{"formula": "polar orthorhombic (Pca21) Hf0.5Zr0.5O2 with Y on 6.25% of the cation sites and compensating vacancies on 1.56% of the O sites", "case": "(001) film at -3% biaxial strain, one quasi-random Hf15Zr15Y2O63 cell, single domain, axis 1 the long one and 3 along the polarization as counted from fluorite", "xc": "PBEsol", "remark": "not checked against measurements; functionals disagree widely", "piezoelectric charge constant d33,f of a clamped film, perpendicular to the film plane [pm/V]": -1.29}